DFT results

HSE06 on r²SCAN+rVV10 geometries run on a free-standing (011) film of 8 cation layers cut from polar orthorhombic (Pca21) HfO2, polar axis c, with 3 × (O replaced by NH) on each face per 37 Å² cell (remark: this method missed its lab check; sensitive to the arrangement of H; the k-mesh can miss a band edge) finished: ionisation energy I from bulk Ev at the surface with positive bound charge = 5.53 eV, bulk-referenced ionization potential of the negatively polarized surface = 6.91 eV